r²SCAN+rVV10 run on Cu_2 cluster on the clean GaAs(110) surface, lowest form found, unreacted with the surface (remark: this method missed its lab check) finished: energy released per atom when isolated adatoms aggregate into the cluster (positive if exothermic) = 0.56 eV, E_(N−1) + E_1 − E_N (adsorbed clusters and isolated adatom) = 1.13 eV, excess energy per atom relative to the bulk metal = 1.10 eV, mean adsorption energy per atom relative to free atoms (positive = exothermic) = 3.04 eV